Relaxed structures from a DFT study of these cases:
- O on N's site with added H near the interface of Al2O3 on Al0.25Ga0.75N(0001)
- O on N's site near the interface of Al2O3 on Al0.25Ga0.75N(0001)

They can include metastable forms and reference structures, such as a clean host or a free molecule. Learned potentials proposed many of the starting structures, and made any amorphous part.

A periodic cell (Al71Ga56H5N74O80, charge +2), relaxed in HSE06:
286
Lattice="11.4785 0 0 -0.4415 11.47 0 -0.3357 -0.4538 23.5157" pbc="T T T"
N 3.491 0.887 0.013
N 8.715 2.403 0.143
N 5.574 3.178 0.055
N 2.529 3.998 0.114
N 10.945 4.797 0.101
N 7.837 5.495 0.073
N 0.797 10.093 0.091
N 0.352 1.673 0.24
N 4.707 6.287 0.204
N 6.911 8.587 0.183
N 3.945 9.324 0.248
N 6.524 0.16 0.307
N 1.736 7.073 0.272
N 10.036 7.836 0.317
N 9.114 10.921 0.354
Al 5.171 1.461 0.714
Ga 2.195 2.183 0.693
Ga 10.458 3.02 0.716
Ga 7.34 3.722 0.673
Ga 2.579 10.622 0.73
Al 8.261 0.73 0.849
Ga 4.319 4.465 0.754
Ga 1.215 5.248 0.783
Ga 9.564 5.995 0.79
Ga 6.53 6.758 0.769
Al 3.485 7.57 0.836
Ga 0.35 8.329 0.819
Al 5.66 9.832 0.848
Ga 10.951 11.328 0.82
Ga 8.654 9.068 0.867
N 8.203 0.702 2.732
N 5.16 1.395 2.673
N 2.164 2.177 2.694
N 10.49 2.991 2.683
N 7.39 3.727 2.687
N 4.311 4.491 2.728
N 6.511 6.791 2.733
N 3.392 7.558 2.733
N 5.659 9.889 2.744
N 2.571 10.667 2.704
N 1.232 5.294 2.753
N 9.603 6.013 2.758
N 0.386 8.277 2.77
N 8.704 9.058 2.788
N 10.933 11.367 2.853
Ga 0.368 1.779 3.247
Al 6.478 0.184 3.326
Al 3.446 0.926 3.31
Ga 8.718 2.484 3.338
Ga 5.635 3.196 3.306
Ga 2.554 3.993 3.321
Ga 7.823 5.502 3.346
Ga 4.748 6.281 3.342
Ga 3.879 9.354 3.337
Ga 0.872 10.044 3.309
Ga 9.045 10.86 3.284
Ga 10.937 4.761 3.369
Al 1.681 7.029 3.364
Ga 10.059 7.797 3.366
Ga 6.934 8.561 3.393
N 6.512 0.179 5.236
Ga 10.902 11.366 5.225
N 3.396 0.891 5.259
N 0.311 1.742 5.277
N 8.786 2.471 5.307
N 5.643 3.211 5.276
N 2.539 3.974 5.307
N 10.923 4.702 5.338
N 7.809 5.542 5.307
N 4.788 6.311 5.309
N 1.658 7.034 5.272
N 10.034 7.84 5.324
N 3.832 9.387 5.297
N 0.834 10.109 5.298
N 9.11 10.824 5.275
N 6.982 8.558 5.35
Ga 2.101 2.191 5.801
Ga 8.272 0.69 5.915
Ga 5.183 1.434 5.891
Al 10.491 2.965 5.948
Ga 7.415 3.736 5.91
Ga 4.33 4.508 5.884
Ga 1.209 5.259 5.946
Ga 9.598 6.026 5.916
Al 6.527 6.802 5.904
Ga 3.427 7.576 5.909
Ga 0.337 8.316 5.938
Al 8.726 9.071 5.919
Ga 5.63 9.864 5.906
Al 2.548 10.622 5.918
H 0.217 -0.029 7.165
N 5.149 1.452 7.847
N 4.268 4.48 7.827
N 6.538 6.806 7.793
N 8.768 9.11 7.816
N 2.558 10.611 7.827
N 8.3 0.706 7.874
N 10.527 2.901 7.863
N 7.448 3.697 7.865
N 1.253 5.21 7.922
N 9.623 6.017 7.858
N 3.434 7.618 7.864
N 0.358 8.317 7.888
N 5.591 9.88 7.855
O 2.033 2.253 7.958
N 0.009 -0.034 8.151
Ga 5.642 3.241 8.449
Ga 4.767 6.3 8.417
Ga 6.968 8.617 8.439
Ga 6.514 0.188 8.507
Al 8.756 2.451 8.469
Al 2.588 4.014 8.499
Ga 10.902 4.736 8.523
Ga 7.845 5.525 8.472
Ga 1.688 7.044 8.516
Ga 10.062 7.794 8.517
Al 3.876 9.363 8.471
Ga 9.172 10.875 8.527
Ga 3.475 0.849 8.565
Ga 0.866 10.028 8.638
Al 0.314 1.752 8.655
N 8.79 2.471 10.346
N 4.777 6.278 10.331
N 5.612 3.271 10.374
N 2.656 3.971 10.383
N 7.818 5.538 10.415
N 6.951 8.704 10.367
N 3.862 9.418 10.362
N 6.466 0.211 10.459
N 3.365 0.897 10.486
N 0.32 1.708 10.543
N 10.879 4.704 10.482
N 1.702 7.025 10.48
N 10.071 7.763 10.457
N 9.228 10.887 10.459
N 0.87 10.027 10.561
Ga 7.414 3.721 10.928
Ga 1.237 5.202 10.909
Al 4.398 4.564 10.997
Ga 6.513 6.87 10.968
Ga 3.506 7.596 10.981
Ga 8.756 9.107 11.023
Al 5.606 9.909 10.996
Ga 8.288 0.693 11.074
Ga 5.141 1.522 11.053
Ga 2.1 2.244 11.129
Al 10.453 2.951 11.085
Ga -0.052 -0.191 11.229
Ga 9.539 6.018 11.19
Ga 0.345 8.235 11.186
Al 2.572 10.591 11.151
H 8.313 0.699 12.61
O 7.336 3.359 12.748
O 1.174 4.993 12.726
O 6.623 7.362 12.722
O 5.341 9.915 12.729
O 4.732 2.029 12.847
O 4.746 4.763 12.753
O 3.897 7.483 12.773
O 9.094 8.956 12.832
O 10.4 2.986 12.891
O 2.61 10.796 12.924
O 1.883 2.44 13.014
O 9.015 6.109 13.012
O -0.229 10.732 13.013
O 0.252 7.863 13.064
Al 5.697 3.383 13.642
Al 8.178 7.647 13.576
Al 0.498 3.59 13.704
Al 5.346 8.299 13.705
Al 8.743 2.849 13.78
Al 4.013 6.045 13.804
Al 0.856 6.367 13.81
Al 4.182 10.738 13.851
Al 3.329 2.163 14.014
Al 10.59 9.185 13.983
Al 1.15 11.155 14.223
O 8.703 1.268 14.627
O -0.35 5.324 14.589
O 2.434 6.167 14.654
O 5.555 0.413 14.821
Al 9.347 5.7 14.809
O 6.988 8.565 14.758
O 4.175 3.527 14.853
O 5.129 6.785 14.911
O 4.268 9.308 14.873
O 3.11 0.681 15.008
O 9.623 7.596 14.99
O 0.453 0.796 15.092
O 6.724 2.91 15.078
O 9.038 3.954 15.068
O 0.752 9.637 15.13
O 9.489 10.193 15.132
Al 10.178 0.445 15.281
Al 7.061 1.08 15.447
O 0.866 3.35 15.423
O 7.54 5.856 15.532
Al 8.018 9.546 15.855
Al 6.529 7.24 16.017
Al 7.513 4.143 16.191
Al -0.104 4.742 16.344
Al 4.53 0.754 16.367
Al 2.375 6.353 16.425
O 7.28 11.013 16.42
Al 0.557 1.934 16.577
Al 4.358 3.859 16.599
Al 4.047 9.031 16.563
O 2.533 8.103 16.735
O 10.316 1.294 16.795
O 9.764 5.686 16.819
O 0.748 6.164 16.84
Al 1 9.096 16.781
Al 9.659 7.467 16.917
O 6.163 1.342 17.04
O 8.002 8.169 16.983
O 3.821 2.263 17.137
O 5.938 4.42 17.227
O 5.322 7.945 17.229
O 3.271 5.11 17.299
O 10.814 8.774 17.308
O 3.965 10.66 17.307
O -0.196 3.42 17.571
O 8.496 3.71 17.679
Al 7.167 0.292 17.942
O 1.52 1.341 18.024
Al 9.611 2.389 17.968
O 1.568 9.803 18.368
Al 9.084 5.246 18.567
O 8.49 1.107 18.665
Al 3.252 2.231 18.808
O 9.73 7.098 18.864
Al 5.069 7.585 18.95
Al 5.889 4.549 19.045
Al 10.289 9.225 18.971
Al 1.526 -0.086 19.108
O 5.907 10.709 19.099
O 2.108 3.594 19.238
Al 2.926 5.225 19.246
O 8.693 10.018 19.237
Al 4.09 10.568 19.218
O -0.628 10.933 19.186
Al 0.281 3.355 19.347
O 4.65 5.922 19.311
O 3.741 8.731 19.281
O 1.678 6.566 19.353
O 3.399 0.522 19.483
O 10.551 2.065 19.494
O 4.784 3.197 19.526
O 10.64 4.834 19.529
Al 1.941 8.368 19.531
Al 9.849 0.394 19.574
O 7.522 5.122 19.579
Al -0.183 6.576 19.698
Al 7.112 9.611 19.737
O 6.49 8.023 19.819
O 0.11 8.435 19.964
O 1.581 -0.347 21.031
O 6.698 1.989 21.228
O 0.541 3.513 21.23
O 3.034 5.048 21.178
O 3.985 10.528 21.198
O 9.291 0.527 21.306
O 3.408 2.202 21.434
Al 5.216 2.855 21.391
O 5.785 4.671 21.431
O 2.036 8.586 21.356
Al 3.186 0.375 21.53
O 8.919 3.765 21.477
Al 7.579 5.043 21.502
O 10.818 6.293 21.463
O 7.238 9.672 21.512
O 8.01 6.838 21.61
O 4.818 7.552 21.604
Al 0.466 9.519 21.625
Al 2.237 3.555 21.731
Al 10.582 4.467 21.677
Al 6.617 7.987 21.746
O 10.026 9.2 21.651
Al 8.319 2.038 21.755
Al 4.464 5.809 21.844
Al 3.667 8.915 21.887
Al 9.621 7.456 22.001
Al 8.748 10.394 22.032
H 0.006 1.171 22.735
H 6.201 -0.317 22.798
H 1.379 6.637 22.768

A periodic cell (Al71Ga56H5N74O80, charge +1, net moment 1 μB), relaxed in HSE06:
286
Lattice="11.4785 0 0 -0.4415 11.47 0 -0.3357 -0.4538 23.5157" pbc="T T T"
N 3.486 0.887 0.021
N 5.573 3.18 0.051
N 2.526 4 0.124
N 10.945 4.796 0.116
N 7.837 5.496 0.074
N 0.798 10.092 0.067
N 0.353 1.684 0.209
N 8.719 2.4 0.157
N 4.707 6.291 0.207
N 6.916 8.594 0.189
N 6.531 0.164 0.322
N 1.73 7.083 0.283
N 10.035 7.845 0.329
N 3.942 9.33 0.255
N 9.11 10.923 0.331
Al 5.171 1.46 0.723
Ga 2.18 2.181 0.718
Ga 10.469 3.009 0.746
Ga 7.344 3.72 0.684
Ga 4.318 4.466 0.761
Ga 1.215 5.256 0.796
Ga 9.565 6.001 0.803
Ga 6.534 6.765 0.776
Al 3.482 7.574 0.843
Ga 0.349 8.352 0.847
Ga 2.562 10.623 0.752
Ga 10.951 11.339 0.802
Al 8.278 0.72 0.879
Ga 8.66 9.094 0.894
Al 5.66 9.836 0.857
N 5.166 1.394 2.676
N 2.147 2.172 2.712
N 10.507 2.972 2.707
N 7.392 3.727 2.691
N 4.311 4.492 2.729
N 6.516 6.799 2.737
N 3.392 7.56 2.734
N 5.654 9.892 2.748
N 2.546 10.667 2.722
N 8.234 0.685 2.761
N 1.231 5.305 2.758
N 9.605 6.014 2.764
N 0.386 8.307 2.793
N 8.717 9.09 2.814
N 10.94 11.371 2.752
Al 6.497 0.182 3.332
Al 3.442 0.926 3.314
Ga 0.349 1.697 3.33
Ga 8.727 2.477 3.348
Ga 5.635 3.195 3.31
Ga 2.545 3.989 3.321
Ga 4.749 6.287 3.343
Ga 3.865 9.364 3.335
Ga 10.94 4.749 3.372
Ga 7.825 5.504 3.35
Al 1.675 7.047 3.366
Ga 10.061 7.806 3.374
Ga 6.947 8.578 3.398
Ga 0.802 10.113 3.385
Ga 9.152 10.888 3.38
N 6.514 0.18 5.24
N 3.401 0.897 5.258
N 0.31 1.722 5.317
N 8.783 2.475 5.315
N 5.642 3.213 5.278
N 2.542 3.985 5.3
N 10.923 4.705 5.339
N 7.807 5.543 5.31
N 4.79 6.314 5.308
N 1.66 7.036 5.271
N 10.03 7.838 5.33
N 3.837 9.385 5.292
N 0.82 10.126 5.336
N 9.163 10.839 5.338
N 6.983 8.562 5.354
Ga 2.095 2.199 5.798
Ga 11.377 -0.093 5.937
Ga 8.281 0.681 5.916
Ga 5.18 1.432 5.889
Al 10.498 2.963 5.943
Ga 7.415 3.735 5.909
Ga 4.328 4.511 5.878
Ga 1.209 5.263 5.939
Ga 9.598 6.028 5.913
Al 6.528 6.807 5.902
Ga 3.426 7.58 5.904
Ga 0.34 8.325 5.926
Al 8.729 9.084 5.921
Ga 5.629 9.866 5.904
Al 2.547 10.619 5.903
N 5.136 1.453 7.85
N 4.264 4.485 7.824
N 6.53 6.806 7.793
N 8.751 9.099 7.821
N 2.57 10.598 7.803
N -0.071 -0.049 7.892
N 8.277 0.71 7.88
O 2.043 2.29 7.906
N 10.519 2.899 7.862
N 7.438 3.699 7.866
N 1.246 5.22 7.919
N 9.616 6.011 7.858
N 3.429 7.617 7.86
N 0.345 8.315 7.879
N 5.583 9.879 7.856
Ga 5.632 3.24 8.442
Ga 4.759 6.3 8.409
Ga 6.96 8.617 8.434
Ga 6.503 0.19 8.5
Ga 3.45 0.847 8.546
Al 8.749 2.45 8.458
Al 2.578 4.017 8.479
Ga 10.899 4.724 8.508
Ga 7.839 5.526 8.465
Ga 1.676 7.058 8.504
Ga 10.053 7.793 8.502
Al 3.863 9.363 8.462
Ga 0.8 10.09 8.532
Ga 9.18 10.882 8.494
Al 0.305 1.667 8.563
H 1.65 0.483 9.405
N 8.777 2.475 10.339
N 4.766 6.277 10.328
N 5.605 3.275 10.373
N 2.647 3.971 10.371
N 7.809 5.541 10.412
N 10.059 7.761 10.447
N 6.937 8.703 10.367
N 3.852 9.417 10.357
N 9.218 10.886 10.441
N 6.461 0.21 10.459
N 3.38 0.903 10.499
N 0.302 1.701 10.511
N 10.872 4.707 10.474
N 1.694 7.027 10.473
N 0.848 10.034 10.509
Ga 7.407 3.725 10.919
Ga 1.228 5.204 10.892
Al 4.386 4.564 10.987
Ga 6.502 6.871 10.959
Ga 3.496 7.596 10.971
Ga 8.745 9.107 11.003
Al 5.594 9.909 10.989
Ga 8.286 0.692 11.056
Ga 5.153 1.526 11.051
Ga 2.086 2.246 11.108
Al 10.443 2.953 11.056
Al 2.554 10.585 11.128
Ga -0.068 -0.198 11.205
Ga 9.532 6.018 11.177
Ga 0.334 8.241 11.154
H 8.32 0.708 12.594
O 7.33 3.362 12.745
O 4.734 4.761 12.748
O 1.169 4.994 12.714
O 6.609 7.358 12.718
O 5.327 9.915 12.726
O 4.732 2.027 12.849
O 3.886 7.484 12.767
O 9.08 8.956 12.819
O 10.398 2.986 12.872
O 2.591 10.784 12.909
O 1.877 2.441 13
O 9.005 6.11 13.006
O 0.242 7.866 13.046
O -0.238 10.724 12.995
Al 5.691 3.386 13.637
Al 8.166 7.647 13.561
Al 0.493 3.59 13.685
Al 5.332 8.3 13.697
Al 8.744 2.848 13.761
Al 4.003 6.046 13.795
Al 0.847 6.37 13.792
Al 4.164 10.74 13.845
Al 3.323 2.164 14.002
Al 10.58 9.182 13.962
Al 1.141 11.147 14.203
O 8.698 1.272 14.618
O -0.357 5.328 14.579
O 2.423 6.168 14.645
O 5.553 0.406 14.817
O 4.164 3.527 14.85
Al 9.339 5.702 14.799
O 6.978 8.564 14.751
O 5.117 6.784 14.906
O 4.255 9.308 14.869
O 3.111 0.675 14.989
O 9.614 7.598 14.982
O 0.449 0.793 15.076
O 6.711 2.91 15.078
O 9.03 3.954 15.054
O 0.746 9.635 15.122
O 9.484 10.193 15.117
Al 10.174 0.445 15.267
Al 7.057 1.08 15.44
O 0.855 3.348 15.407
O 7.53 5.853 15.527
Al 8.015 9.543 15.844
Al 6.521 7.24 16.008
Al 7.508 4.141 16.186
Al -0.111 4.741 16.333
Al 4.529 0.752 16.362
Al 2.368 6.351 16.417
O 7.28 11.011 16.41
Al 0.555 1.931 16.565
Al 4.356 3.858 16.596
Al 4.038 9.03 16.56
O 2.524 8.101 16.728
O 10.314 1.293 16.781
O 9.757 5.687 16.808
O 0.743 6.158 16.836
Al 0.992 9.098 16.774
Al 9.654 7.467 16.912
O 6.163 1.336 17.036
O 7.995 8.168 16.973
O 3.821 2.261 17.133
O 5.935 4.416 17.23
O 5.316 7.943 17.222
O 3.268 5.111 17.289
O 10.807 8.777 17.303
O 3.96 10.66 17.301
O -0.197 3.417 17.559
O 8.496 3.708 17.669
Al 7.17 0.286 17.934
O 1.516 1.33 18.005
Al 9.614 2.388 17.958
O 1.563 9.801 18.361
Al 9.082 5.246 18.563
O 8.492 1.106 18.652
Al 3.258 2.231 18.81
O 9.725 7.1 18.855
Al 5.065 7.584 18.945
Al 10.284 9.221 18.973
Al 1.524 -0.087 19.103
Al 5.887 4.547 19.053
O 5.904 10.706 19.091
O 2.105 3.592 19.222
Al 2.923 5.221 19.247
O 8.685 10.018 19.223
Al 4.085 10.569 19.218
O -0.633 10.93 19.184
Al 0.277 3.363 19.343
O 4.645 5.92 19.303
O 3.738 8.731 19.265
O 1.676 6.562 19.35
O 3.396 0.523 19.474
O 10.555 2.065 19.485
O 4.782 3.195 19.529
O 10.64 4.839 19.508
Al 1.939 8.365 19.526
Al 9.846 0.396 19.571
O 7.525 5.118 19.577
Al -0.19 6.574 19.698
Al 7.108 9.605 19.73
O 6.487 8.017 19.813
O 0.11 8.428 19.956
O 1.581 -0.349 21.021
O 6.703 1.999 21.23
O 0.541 3.526 21.225
O 3.037 5.041 21.177
O 3.978 10.528 21.194
O 9.284 0.528 21.296
O 2.04 8.583 21.346
O 3.401 2.201 21.433
Al 5.216 2.855 21.409
O 5.784 4.677 21.426
Al 3.179 0.374 21.545
O 8.923 3.765 21.481
Al 7.58 5.043 21.512
O 10.806 6.288 21.461
O 7.229 9.673 21.501
O 8.008 6.84 21.611
O 4.815 7.556 21.603
O 10.018 9.196 21.631
Al 0.468 9.516 21.628
Al 2.235 3.555 21.748
Al 10.582 4.464 21.706
Al 8.321 2.037 21.773
Al 6.615 7.991 21.755
Al 4.461 5.811 21.852
Al 3.662 8.919 21.9
Al 9.618 7.459 22.016
Al 8.74 10.393 22.025
H 0.012 1.21 22.705
H 6.224 -0.309 22.813
H 1.364 6.654 22.779

A periodic cell (Al71Ga56H5N74O80, charge +1, net moment 1 μB), relaxed in HSE06:
286
Lattice="11.4785 0 0 -0.4415 11.47 0 -0.3357 -0.4538 23.5157" pbc="T T T"
N 3.488 0.885 0.02
N 5.573 3.181 0.049
N 2.526 3.999 0.123
N 10.945 4.797 0.115
N 7.837 5.496 0.076
N 0.797 10.088 0.065
N 0.352 1.683 0.206
N 8.717 2.399 0.155
N 4.707 6.29 0.21
N 6.916 8.593 0.192
N 6.533 0.161 0.319
N 1.731 7.08 0.286
N 10.035 7.844 0.33
N 3.943 9.327 0.254
N 9.11 10.921 0.329
Al 5.176 1.459 0.715
Ga 2.18 2.179 0.712
Ga 10.467 3.01 0.74
Ga 7.344 3.72 0.683
Ga 2.562 10.619 0.747
Ga 4.317 4.465 0.763
Ga 1.215 5.254 0.798
Ga 9.565 6.001 0.804
Ga 6.534 6.764 0.779
Al 3.483 7.573 0.846
Ga 0.35 8.349 0.847
Ga 10.95 11.335 0.797
Al 8.279 0.719 0.878
Ga 8.66 9.093 0.896
Al 5.66 9.835 0.859
N 5.175 1.395 2.665
N 2.147 2.167 2.707
N 10.503 2.975 2.7
N 7.392 3.728 2.691
N 4.308 4.49 2.733
N 6.515 6.798 2.74
N 3.392 7.559 2.739
N 2.546 10.662 2.715
N 10.941 11.366 2.747
N 8.238 0.683 2.762
N 1.233 5.3 2.761
N 9.605 6.014 2.765
N 0.386 8.302 2.793
N 8.717 9.09 2.818
N 5.653 9.89 2.751
Al 6.501 0.181 3.331
Al 3.452 0.922 3.29
Ga 0.342 1.696 3.311
Ga 8.725 2.477 3.346
Ga 5.635 3.195 3.31
Ga 2.544 3.982 3.326
Ga 4.747 6.284 3.348
Ga 3.863 9.363 3.342
Ga 10.94 4.749 3.373
Ga 7.825 5.504 3.352
Al 1.675 7.043 3.37
Ga 10.061 7.805 3.376
Ga 6.946 8.577 3.401
Ga 0.803 10.11 3.38
Ga 9.155 10.887 3.384
N 6.522 0.178 5.24
N 3.439 0.891 5.22
N 0.284 1.729 5.291
N 8.777 2.478 5.314
N 5.643 3.217 5.278
N 2.537 3.96 5.313
N 10.921 4.709 5.341
N 7.806 5.545 5.312
N 4.787 6.309 5.313
N 1.662 7.025 5.276
N 10.029 7.837 5.333
N 3.832 9.387 5.302
N 0.819 10.113 5.33
N 9.169 10.839 5.346
N 6.982 8.562 5.357
Ga 2.09 2.158 5.767
Ga 11.382 -0.091 5.947
Ga 8.285 0.681 5.918
Ga 5.194 1.435 5.885
Al 10.49 2.969 5.94
Ga 7.414 3.739 5.911
Ga 4.323 4.504 5.887
Ga 1.21 5.252 5.948
Ga 9.597 6.029 5.917
Al 6.525 6.806 5.905
Ga 3.424 7.579 5.91
Ga 0.34 8.317 5.929
Al 8.729 9.084 5.926
Ga 5.628 9.867 5.907
Al 2.542 10.63 5.91
H 1.731 0.508 6.825
N 5.142 1.457 7.845
N 4.26 4.485 7.832
N 6.53 6.808 7.796
N 8.754 9.104 7.825
N 2.568 10.608 7.838
N -0.05 -0.037 7.931
N 8.281 0.712 7.882
N 10.513 2.907 7.858
N 7.437 3.702 7.868
N 1.247 5.219 7.927
N 9.616 6.014 7.862
N 3.429 7.619 7.866
N 0.347 8.315 7.883
N 5.584 9.881 7.859
O 2.037 2.289 8.029
Ga 5.633 3.244 8.446
Ga 4.76 6.301 8.416
Ga 6.962 8.62 8.438
Ga 6.505 0.192 8.503
Al 8.746 2.454 8.461
Al 2.578 4.022 8.51
Ga 10.899 4.729 8.515
Ga 7.839 5.528 8.47
Ga 1.677 7.057 8.511
Ga 10.054 7.794 8.508
Al 3.872 9.36 8.475
Ga 9.181 10.885 8.506
Ga 3.463 0.866 8.562
Al 0.291 1.694 8.583
Ga 0.799 10.079 8.555
N 8.779 2.475 10.342
N 4.769 6.28 10.333
N 5.603 3.274 10.376
N 2.651 3.984 10.396
N 7.81 5.541 10.416
N 6.938 8.705 10.37
N 3.854 9.418 10.365
N 9.216 10.889 10.449
N 6.455 0.213 10.46
N 3.36 0.901 10.485
N 0.308 1.691 10.5
N 10.874 4.704 10.48
N 1.694 7.033 10.479
N 10.061 7.763 10.452
N 0.849 10.044 10.508
Ga 7.407 3.722 10.923
Ga 1.228 5.21 10.904
Ga 5.132 1.523 11.048
Al 4.389 4.568 10.998
Ga 6.505 6.872 10.964
Ga 3.496 7.598 10.978
Ga 8.747 9.109 11.008
Al 5.595 9.912 10.994
Ga 8.281 0.694 11.061
Ga 2.081 2.243 11.098
Al 10.452 2.943 11.058
Al 2.551 10.594 11.124
Ga -0.062 -0.188 11.2
Ga 9.534 6.017 11.181
Ga 0.336 8.252 11.158
H 8.311 0.709 12.599
O 7.331 3.36 12.748
O 1.165 4.997 12.724
O 6.611 7.36 12.722
O 5.331 9.917 12.73
O 4.729 2.028 12.847
O 4.742 4.765 12.756
O 3.887 7.485 12.773
O 9.081 8.958 12.824
O 10.401 2.981 12.873
O 2.593 10.789 12.907
O 1.874 2.437 12.997
O 9.006 6.111 13.009
O 0.243 7.871 13.05
O -0.236 10.728 12.994
Al 5.691 3.383 13.639
Al 8.168 7.649 13.566
Al 0.497 3.585 13.686
Al 5.334 8.302 13.701
Al 8.747 2.849 13.761
Al 4.004 6.047 13.802
Al 0.844 6.374 13.799
Al 4.164 10.741 13.845
Al 3.32 2.164 13.999
Al 10.582 9.188 13.962
Al 1.141 11.151 14.202
O 8.698 1.273 14.621
O -0.36 5.334 14.587
O 2.422 6.171 14.65
O 5.551 0.408 14.817
Al 9.338 5.703 14.802
O 6.979 8.566 14.755
O 4.161 3.525 14.851
O 5.118 6.787 14.912
O 4.254 9.31 14.87
O 3.109 0.677 14.99
O 9.611 7.599 14.986
O 0.448 0.796 15.076
O 6.708 2.91 15.081
O 9.029 3.954 15.055
O 0.747 9.639 15.123
O 9.485 10.195 15.119
Al 10.174 0.447 15.269
Al 7.055 1.081 15.441
O 0.855 3.35 15.409
O 7.53 5.854 15.531
Al 8.016 9.544 15.846
Al 6.522 7.242 16.012
Al 7.507 4.141 16.188
Al -0.112 4.742 16.335
Al 4.527 0.753 16.362
Al 2.367 6.352 16.422
O 7.28 11.012 16.411
Al 0.554 1.932 16.567
Al 4.355 3.857 16.596
Al 4.038 9.03 16.561
O 2.523 8.102 16.73
O 10.314 1.293 16.783
O 9.755 5.688 16.814
O 0.742 6.158 16.843
Al 0.992 9.101 16.775
Al 9.653 7.468 16.914
O 6.161 1.336 17.037
O 7.995 8.17 16.977
O 3.82 2.261 17.135
O 5.934 4.416 17.231
O 5.316 7.946 17.224
O 3.267 5.11 17.292
O 10.807 8.777 17.305
O 3.958 10.661 17.302
O -0.198 3.418 17.561
O 8.495 3.708 17.671
Al 7.168 0.286 17.935
O 1.515 1.331 18.008
Al 9.612 2.388 17.959
O 1.564 9.802 18.362
Al 9.081 5.246 18.564
O 8.49 1.106 18.653
Al 3.257 2.231 18.812
O 9.726 7.104 18.859
Al 5.065 7.584 18.947
Al 10.282 9.219 18.975
Al 1.522 -0.087 19.104
Al 5.886 4.547 19.052
O 5.903 10.706 19.091
O 2.104 3.592 19.226
Al 2.924 5.221 19.248
O 8.684 10.018 19.225
Al 4.085 10.568 19.218
O -0.634 10.929 19.185
Al 0.277 3.362 19.344
O 4.645 5.921 19.304
O 3.739 8.731 19.267
O 1.677 6.562 19.352
O 3.396 0.523 19.476
O 10.553 2.065 19.486
O 4.781 3.196 19.53
O 10.639 4.84 19.512
Al 1.94 8.366 19.526
Al 9.845 0.395 19.571
O 7.524 5.119 19.578
Al -0.189 6.574 19.699
Al 7.106 9.604 19.73
O 6.487 8.015 19.814
O 0.112 8.429 19.958
O 1.581 -0.35 21.022
O 6.702 1.999 21.229
O 0.54 3.525 21.226
O 3.037 5.042 21.179
O 3.978 10.527 21.194
O 9.282 0.527 21.296
O 2.041 8.582 21.347
O 3.401 2.201 21.433
Al 5.215 2.856 21.409
O 5.784 4.677 21.428
Al 3.179 0.373 21.542
O 8.923 3.765 21.482
Al 7.58 5.043 21.512
O 10.807 6.29 21.463
O 7.226 9.672 21.502
O 8.008 6.839 21.612
O 4.816 7.554 21.604
O 10.016 9.195 21.63
Al 0.468 9.514 21.625
Al 2.235 3.555 21.747
Al 10.582 4.465 21.704
Al 8.319 2.037 21.771
Al 6.616 7.989 21.756
Al 4.461 5.81 21.854
Al 3.663 8.918 21.899
Al 9.618 7.459 22.017
Al 8.739 10.392 22.023
H 0.01 1.208 22.702
H 6.23 -0.318 22.811
H 1.367 6.65 22.782
